formula, space group, functional, shortest In–neighbor distance in the first coordination shell [Å], longest In–neighbour distance in the first coordination sphere [Å]
InSe, C2/m, HSE06+D3, 2.664, 2.785